crystal & symmetry & system & functional & remark & result \\
\hline
alpha-quartz SiO$_2$ & - & Ag at an interstitial site (Ag$_{\mathrm{i}}$), M$_{tot}$ = 0 μ_B at q = +1, M$_{tot}$ = 1 μ_B at q = 0 & DD-r2SCAN & one charge is never the lowest (negative U) & offset ΔQ of the potential energy curve minima for charge states +1 and 0 11.52 amu^½ Å; ΔR$_{max}$ between charge states +1 and 0 0.91 angstrom \\
InGaZnO4 & P2/m & Ga on Zn's site next to a vacancy of O, with its cations ordered, on the O site with 3 In + 1 Zn neighbours at a mean 2.12 Å, net spin 0 μB at charge +3 and 1 μB at charge +2 & HISS & one charge is never the lowest (negative U); the pair isn't bound at some charges & offset ΔQ of the potential energy curve minima for charge states +3 and +2 3.81 amu^½ Å; ΔR$_{max}$ between charge states +3 and +2 0.18 angstrom \\